DFT results

beta-Si3N4 [P63/m], Zn on Si's site, neutral, 2 unpaired electrons, 1e20 defects/cm³ by r2SCAN + T-matrix and Boltzmann transport (remark: this method missed its lab check; leaves out scattering by the defect's spin or reorientation; this method makes the pure crystal's conductivity far too high; the force constants are rough; sensitive to a small gap between the defect's levels) -> average inverse relaxation time for phonon-defect scattering at 2 THz 3.4 ns⁻¹, average inverse relaxation time for phonon-defect scattering at 3 THz 68 ns⁻¹, average inverse relaxation time for phonon-defect scattering at 4 THz 240 ns⁻¹, average inverse relaxation time for phonon-defect scattering at 6 THz 220 ns⁻¹, average inverse relaxation time for phonon-defect scattering at 8 THz 210 ns⁻¹, average inverse relaxation time for phonon-defect scattering at 12 THz 170 ns⁻¹
BN [#216], lanthanum atom occupying a boron lattice site (La_{B}), q = +2, n_def = 1 × 10²⁰ cm⁻³, no scattering by free carriers by PBEsol (partly with r2SCAN force constants) + T-matrix and Boltzmann transport (remark: the same calculation in r2SCAN missed its lab check on dopants that give free carriers; the defect's scattering is probably a little low; from a small supercell, whose images affect the defect strongly) -> average inverse relaxation time for phonon-defect scattering at 3 THz 7.2 ns⁻¹, average inverse relaxation time for phonon-defect scattering at 4 THz 130 ns⁻¹, average inverse relaxation time for phonon-defect scattering at 6 THz 400 ns⁻¹, average inverse relaxation time for phonon-defect scattering at 8 THz 82 ns⁻¹, average inverse relaxation time for phonon-defect scattering at 12 THz 92 ns⁻¹, average inverse relaxation time for phonon-defect scattering at 16 THz 140 ns⁻¹